DFT results

Task: estimate the DFT-PBEsol result for intermetallic MnFe₆Al₅ (Cmmm, No. 65) (-3% equibiaxial strain in (001)) (remark: doubtful).
Answer: near-E_F spin polarization -13.73 % and strain energy per atom 20.66 meV/atom

Task: estimate the r²SCAN+D3(BJ) result for Nb₃S₄Se₄Ti (P3m1, No. 156) (P = 4.5 GPa).
Answer: near-E_F spin polarization -31.10 % and largest local spin magnetic moment μ_spin 0.510 μ_B

Q: What does mBEEF give for copper(II) hexafluorozirconate (R3̄, No. 148)?
A: The near-E_F spin polarization is -100 % and the largest local spin magnetic moment μ_spin is 0.812 μ_B.

Task: estimate the DFT-PBEsol result for intermetallic CoAg₇ (Fm3̄m, No. 225) (remark: not the ground state).
Answer: near-E_F spin polarization -50.83 % and largest local spin magnetic moment μ_spin 1.708 μ_B

Task: estimate the DFT (r2SCAN) result for intermetallic CoCu₄In (F4̄3m, No. 216) (+1.6% equibiaxial strain in (001)) (remark: doubtful: the cells may be in different spin or electronic states, so their differences needn't come from the stated change).
Answer: near-E_F spin polarization -54.81 %, largest local spin magnetic moment μ_spin 1.949 μ_B, strain energy per atom -14.61 meV/atom and direction-averaged in-plane stress σ_ip (positive for tension) 1.668 GPa

Q: What does r²SCAN+rVV10 give for chromium ruthenium silicide (CrRu₅Si₄) (P4/mmm, No. 123) (remark: not the ground state; doubtful)?
A: The near-E_F spin polarization is 62.40 %.

Q: What does DFT (r2SCAN) give for Ca2ScMoO6 (C2/m) (remark: doubtful)?
A: The near-E_F spin polarization is 99.71 % and the largest local spin magnetic moment μ_spin is 0.834 μ_B.

Q: What does DFT-PBEsol give for VAl4 (Im-3m)?
A: The near-E_F spin polarization is -79.03 %, the Hill shear modulus is 46.61 GPa, the Young's modulus (Voigt–Reuss–Hill average) is 116.8 GPa, the elastic constant C11 is 131.2 GPa, the elastic constant C12 is 52.34 GPa and the elastic constant C44 is 52.13 GPa.

Task: estimate the vdW-DF2 result for C₈Si₅V₃ (P3m1, No. 156) (remark: doubtful: the cells may be in different spin or electronic states, so their differences needn't come from the stated change).
Answer: near-E_F spin polarization 11.95 %

Task: estimate the hybrid DFT (HSE06) result for GdSn3 (Pm-3m) (remark: not the ground state; doubtful).
Answer: near-E_F spin polarization -5.53 %

Task: estimate the DFT-PBEsol result for intermetallic Cr₅Mn (Cmmm, No. 65).
Answer: near-E_F spin polarization 11.72 %

Q: What does DFT (LDA) give for Zn3CuO4 (P-43m)?
A: The near-E_F spin polarization is -69.47 % and the largest local spin magnetic moment μ_spin is 0.476 μ_B.